At the scalar-relativistic LDA level, a single gas-phase pair of neutral Ar and Mo atoms (lowest-energy electronic solution found, vs. two non-interacting atoms) (remark: not checked against measurements) shows an E_int at R = 0.6 Å of 792.5 eV, an E_int at R = 0.7 Å of 486.2 eV, an E_int at R = 0.8 Å of 304.7 eV, an E_int at R = 0.9 Å of 189.0 eV, an E_int at R = 1 Å of 120.1 eV and an E_int at R = 1.1 Å of 79.30 eV.

At the RPBE//r²SCAN+rVV10 level, the reaction GeH2* → GeH* + H* (decomposition of an adsorbed fragment; the group's H moves to a surface Ge atom that is bonded to its site) bridging neighbouring atoms of two dimers in one row (Si and Si) on otherwise clean Si0.5Ge0.5(001)-2×1, strained to the lattice of Si (−2.0%) (2.36 nm² cell) (remark: not checked against measurements; a state with two lone dangling bonds may have a lower, spin-polarized form; one random arrangement of the alloy; other bonds change too) shows an energy change of the reaction of -0.10 eV.

According to r²SCAN + T-matrix and Boltzmann transport, Be on Si's site in beta-Si3N4 in P63/m (charge -2, no free-carrier scattering, 1e20 defects/cm³) (remark: this method missed its lab check on dopants that give free carriers; the defect's scattering is probably a little low; the change in the bonds probably reaches beyond the atoms calculated; this method makes the pure crystal's conductivity far too high) has a mean defect-induced phonon scattering rate at 2 THz of 0.13 ns⁻¹, a mean defect-induced phonon scattering rate at 3 THz of 0.99 ns⁻¹, a mean defect-induced phonon scattering rate at 4 THz of 1.6 ns⁻¹, a mean defect-induced phonon scattering rate at 6 THz of 12 ns⁻¹, a mean defect-induced phonon scattering rate at 8 THz of 40 ns⁻¹ and a mean defect-induced phonon scattering rate at 12 THz of 65 ns⁻¹.

According to r²SCAN + T-matrix and Boltzmann transport, La at the C position in 4H-silicon carbide (polytype 4H, h site of the C sublattice, charge q = -1, relaxed geometry with off-site La, free-carrier scattering omitted, defect density 1e20/cm³) (remark: this method missed its lab check on dopants that give free carriers; the defect's scattering is probably a little low) has a mean defect-induced phonon scattering rate at 2 THz of 3.6 ns⁻¹, a mean defect-induced phonon scattering rate at 3 THz of 120 ns⁻¹, a mean defect-induced phonon scattering rate at 4 THz of 510 ns⁻¹, a mean defect-induced phonon scattering rate at 6 THz of 88 ns⁻¹, a mean defect-induced phonon scattering rate at 8 THz of 190 ns⁻¹ and a mean defect-induced phonon scattering rate at 12 THz of 200 ns⁻¹.

At the RPBE//rev-vdW-DF2 level, splitting of CCHCHC(O)CHC* into co-products CHCHC* and CCHCO* on the (111) face of rhodium (remark: not checked against measurements) shows a ΔE of reaction with adsorbates at infinite separation of 0.04 eV.

According to transition-state theory on HSE06-D3(BJ)//r²SCAN+rVV10, trimethylaluminium adsorbed on a full inhibitor layer of bis(dimethylamino)dimethylsilane (bound by SiMe2(NMe2)2 + H* → SiC4H12N* + C2H7N; 2.1 per nm²) on amorphous SiO2 with 4.1 OH per nm² (1.45 nm² cell) (remark: not checked against measurements; one patch of a glass that a learned potential made; the slab has a lower form; with estimated vibrations) has an Arrhenius activation energy of molecular desorption at 250 °C of 1.18 eV, a log10(k_des/s⁻¹) for molecular desorption at 150 °C of 4.8, a log10(k_des/s⁻¹) for molecular desorption at 250 °C of 7.5 and a log10(k_des/s⁻¹) for molecular desorption at 350 °C of 9.3.

At the PBEsol on rescaled r²SCAN geometries level, a freestanding (110) thin film (t = 0.88 nm) of Cu (copper) in No. 225 (7-atomic-layer film with current flowing along [001] at 300 K) (remark: not checked against measurements) shows a ballistic conductance per unit width of 11.1 G₀/nm, an area-specific ballistic conductance G_bal/A of 0.978 ×10¹⁵ S/m², a per-area ballistic conductance ratio (G/A)/(G/A)_bulk of 0.875 and an electrical conductivity normalized to the bulk value for the same constant relaxation time of 0.775.

According to ωB97M-V//ωB97X-D3(BJ), gaseous Ga(tBu)3 (name: tris(tert-butyl)gallium) has a Ga 4p character of the added electron's orbital in the geometry-optimised anion of 66 %, a Ga 4s character of the added electron's orbital in the geometry-optimised anion of 12 %, a C 2p character of the added electron's orbital in the geometry-optimised anion of 10 %, a H 1s character of the added electron's orbital in the geometry-optimised anion of 5 % and a root-mean-square orbital radius r_rms of the excess electron (relaxed anion) of 2.2 Å.

At the LAK on r²SCAN geometries level, an O atom (bonded to 2 In and 2 Zn; 3.64 Å from the defect) at interstitial H (charge +1; as a hydroxyl; nearest metals Zn at 2.5 Å, In at 2.6 Å, Ga at 2.6 Å, In at 3.3 Å and Ga at 3.4 Å) in amorphous phase of In-Ga-Zn-O with 4:2:3 cation stoichiometry (remark: such values missed their lab check; a learned potential made the glass; includes a lasting rearrangement of the glass) shows a C_Q (e²qQ/h) of ¹⁷O of -2.43 MHz.

According to HSE06 on r²SCAN geometries, an In atom (bonded to 5 O; to 6 O without the defect; 3.81 Å from the defect) at interstitial H (charge -1; as H on metal; nearest metals Ga at 1.6 Å, Zn at 2.4 Å, Zn at 2.4 Å, Zn at 2.8 Å and In at 3.0 Å) in a-InGaZnO₄ (low density, 5.24 g/cc) (remark: such values missed their lab check, which had only other elements; a learned potential made the glass; usually not the lowest form at this charge) has an indium-115 quadrupolar coupling C_Q of 167 MHz.

According to HSE, interstitial Si in 2H-WS2 in P63/mmc (remark: this charge state isn't settled) has a shortest Si–S separation, defect charge -2 of 1.93 Å.

At the binary-encounter-Bethe (BEB) theory on Hartree-Fock orbitals with an ωB97M-V threshold level, gaseous GaCl2(OSiMe3) (name: dichloro(trimethylsiloxo)gallium) (remark: not checked against measurements) shows a Maxwellian electron-impact ionization rate coefficient at Te = 2 eV of 3.1e-16 m³/s, a Maxwellian electron-impact ionization rate coefficient at Te = 3 eV of 3.1e-15 m³/s, a Maxwellian electron-impact ionization rate coefficient at Te = 5 eV of 2.3e-14 m³/s and a Maxwellian electron-impact ionization rate coefficient at Te = 10 eV of 1.4e-13 m³/s.

At the r²SCAN level, Be at the Ga position next to O at the N position in wurtzite gallium nitride (charge 0, C3v symmetry, atom: the defect's O, with 3 Ga and 1 Be as neighbours) shows a single-atom spring constant k_max along the stiffest direction with all other atoms clamped of 15.1 eV/Å², an on-site IFC (intermediate axis, other atoms fixed) of 15.0 eV/Å² and an on-site IFC (softest axis, other atoms fixed) of 6.32 eV/Å².

At the PBE0-D3(BJ)//ωB97X-D3(BJ) level, the gas-phase dissociative ionization e⁻ + InH(NH3) → InH + NH3⁺ + 2 e⁻ (remark: not checked against measurements) shows a thermochemical threshold at 0 K of 10.41 eV.

At the ωB97X-D3(BJ) level, gaseous CrO2Br⁻ (triplet, anion of: bromodioxochromium) shows a harmonic wavenumber of normal mode 1 of 6 in order of increasing frequency of 146 cm^-1, a harmonic wavenumber of normal mode 2 of 6 in order of increasing frequency of 173 cm^-1, a harmonic wavenumber of normal mode 3 of 6 in order of increasing frequency of 218 cm^-1, a harmonic wavenumber of normal mode 4 of 6 in order of increasing frequency of 365 cm^-1, a harmonic wavenumber of normal mode 5 of 6 in order of increasing frequency of 1009 cm^-1 and a harmonic wavenumber of normal mode 6 of 6 in order of increasing frequency of 1011 cm^-1.

At the r²SCAN+rVV10 level, the reaction Si-H + H2 → Si-H + H2 of one molecule with one Si-H bond in amorphous SiCN:H dielectric whose H atomic fraction is 39% (represented by Si₃₆N₂₂C₂₈H₅₄) (at one 1.48 Å bond picked as typical, with the attacked Si bonded to 1 H, 1 N and 2 C, and the leaving H to 1 Si, with the molecule beside it, before it reacts) (remark: the glass is a bond-switching model) shows a leaving-group distance d(Si–H_lg) at the attacked Si of 1.48 Å, a Si–H distance (attacked atom to the molecule's attacking atom) of 4.90 Å, a H–H separation between the attacking and transferring atoms of the molecule of 0.75 Å and a distance between the leaving H and the transferred H of 4.93 Å.

At the PBEsol ΔSCF on r²SCAN geometries level, Cl at the S position next to O at the S position in 2H-molybdenum disulphide (2H polytype, at the measured lattice, charge +1, atom: Cl with 3 Mo at 2.48 Å, 1 O at 2.74 Å and 6 S at 3.18 Å, part of the defect) (remark: such values missed their lab check, which had only other elements) shows a ΔEB(Cl 2p) relative to Cl_S (q = +1) of -0.14 eV.

At the rev-vdW-DF2 level, dissociation of adsorbed CCN into C2* and N* on Si-terminated C54 TiSi₂(111) (remark: not checked against measurements; the surface itself rearranges) shows a ΔE of reaction with adsorbates at infinite separation of -0.25 eV.

At the ωB97M(2)//PBE0-D3(BJ) level, the gas-phase reaction NbHCl4 → NbCl4 + H (remark: not checked against measurements) shows a bond-breaking enthalpy at 298 K of 189.0 kJ/mol.

According to r²SCAN, interstitial H in amorphous In-Zn oxide (In:Zn = 5:1) (charge -1, with H bonded to In at 1.89 Å, In at 2.01 Å, and 2.62 Å from the nearest O) (remark: a learned potential made the glass; this method's wavenumbers just missed their lab check) has a maximum harmonic vibrational wavenumber of H of 1479 cm^-1 and a Bader charge of H of -0.49 e.

At the scalar-relativistic LDA level, a homonuclear pair of neutral copper atoms in isolation (energies in the center-of-mass system, collision at zero impact parameter, lowest state found) (remark: not checked against measurements) shows a r_min(E = 1 eV) of 1.621 Å, a r_min(E = 3 eV) of 1.545 Å, a r_min(E = 10 eV) of 1.395 Å, a r_min(E = 30 eV) of 1.205 Å, a r_min(E = 100 eV) of 0.972 Å and a r_min(E = 300 eV) of 0.758 Å.

According to r²SCAN, SnS-type monolayer SnS (subjected to -2% biaxial strain, after structural optimization of a polar input geometry) (remark: not checked against measurements) has a lattice constant along the armchair direction of 4.395 Å, a lattice constant along the zigzag direction of 3.868 Å, a distance between the top and bottom atomic planes of 3.01 Å, an off-center displacement of the metal ions along the armchair axis of 0.452 Å, a 2D in-plane polarisation of 374 pC/m and an effective charge from the dipole moment per metal atom divided by its polar displacement of 4.4 e.

According to LDA on r²SCAN+rVV10 geometries, a polar Pca2_1 Hf₀.₅Zr₀.₅O₂(111) slab between the (0001) faces of two ruthenium electrodes shorted together (6 cation planes thick, ordered alloy, hcp Ru strained to fit the film, abrupt single-domain model, polarization counted from cubic fluorite, with 1/2 O added for each outermost cation at its top interface) (remark: not checked against measurements) has a change in mean electron barrier of both interfaces on polarization reversal (Pup − P_down) of -0.02 eV and an energy difference between polarization states (up minus down) of -0.52 J/m2.

At the ωB97X-D3(BJ) level, the transition state of the gas-phase reaction Si(CH3)2(N(CH3)2)2 + B(OH)(OSiH3)2 → Si(CH3)2(N(CH3)2)(OB(OSiH3)2) + HN(CH3)2 (singlet path; second reactant: a molecular model of boron's hydroxyl; surface modeled: silica) shows a magnitude of ν_imag of 128 cm^-1 and a Hirshfeld partial charge summed over the first reactant's atoms of 0.46 e.

At the r²SCAN+rVV10 level, PH₃ on fluorinated wurtzite ZnO(101̄0) with 11.9 F/nm² (molecular adsorption, coverage 0.75 nm⁻²) (remark: the surface is metastable, as it has a lower form; a bond of the surface opens) shows a net QTAIM charge of the adsorbate of 0.27 e and a change in vacuum level on adsorption of -1.36 eV.

According to rev-vdW-DF2, Ir(acac)2 + H → Ir(acac) + H(acac) (all species adsorbed on Ir(111)) (Hacac: acetylacetone (enol), acac: acetylacetonate) (remark: this method puts whole depositions too far uphill) has a ΔE of reaction with adsorbates at infinite separation of -0.06 eV.

According to LAK on r²SCAN geometries, an O atom (bonded to 2 Ga and 2 Zn; 3.73 Å from the defect) at interstitial H (charge -1; as a hydroxyl; nearest metals Zn at 2.5 Å, Zn at 2.6 Å, Ga at 2.9 Å, In at 3.4 Å and Ga at 3.5 Å) in amorphous phase of In-Ga-Zn-O with 1:1:2 cation stoichiometry (remark: such values missed their lab check; a learned potential made the glass; metals trap two of the electrons, and in HSE06 such forms are almost never as stable as charge +1) has a C_Q (e²qQ/h) of ¹⁷O of -1.82 MHz.

According to ωB97M-V//ωB97X-D3(BJ), the gas-phase dissociative ionization e⁻ + MgH(OiPr) → Mg(OiPr)⁺ (rearranged) + H + 2 e⁻ (remark: not checked against measurements) has a thermochemical threshold at 0 K of 10.09 eV.

According to ωB97M-V//ωB97X-D3(BJ), gas-phase decomposition of the Zr(NCO)₄⁻ anion to NCO⁻ and neutral Zr(NCO)₃ (remark: not checked against measurements) has an energy of dissociation at 0 K of 3.36 eV.

At the PBEsol ΔSCF on r²SCAN+rVV10 geometries level, a surface Si atom (bonded to 4 Ni and Si, and to Cl of the adsorbate; 0.1 Å above the adsorbate-free surface's top heavy atom) beside reacted HCl (split into Cl (on Si) and H (on Si)) on bare NiSi(010), in the setting Pnma, whose b is the shortest axis (coverage 0.89 per nm²) (remark: its lab check passed, but had no case like this; the thin slab distorts; the surface is metastable, as it has a lower form; other products may be lower) shows a Si 2p3/2 core-electron binding energy (CEBE) from EF on a scale anchored to one measured line of 100.00 eV and a ΔBE(Si 2p3/2) vs. the substrate peak of 0.23 eV.

At the PBEsol + Boltzmann transport with a constant mean free path level, Ta₅Sb₄ in No. 87 (crystal structure from r2SCAN) (remark: the same calculation in r2SCAN missed its lab check; a component's sign depends on the scattering that is assumed) shows an ordinary Hall coefficient R0 at 295 K in a weak field parallel to a (negative for electron-like carriers) of 0.441 ×10⁻¹⁰ m³/C, a 295 K low-field ordinary Hall coefficient (B along c, electrons negative, holes positive) of -12.9 ×10⁻¹⁰ m³/C and an orientation-averaged normal Hall coefficient at 295 K (low field, negative for n-type conduction) of -4.00 ×10⁻¹⁰ m³/C.

At the DD-PBE0 on HSE06 geometries level, Mg on Si's site in diamond cubic Si in Fd-3m (charge -1, spin 1/2, about C3v symmetry, nucleus: Si with 3 Si at 2.32 to 2.34 Å and 1 Mg at 2.51 Å, 4.17 Å from the atom with the most spin, mean of 3 alike) (remark: rough, as it's sensitive to the k-mesh; the isotropic part lacks core polarization) shows a Fermi-contact hyperfine coupling a for silicon-29 of -8.54 MHz and a ²⁹Si dipolar hyperfine coupling T (A∥ = a_iso + 2T) of -4.01 MHz.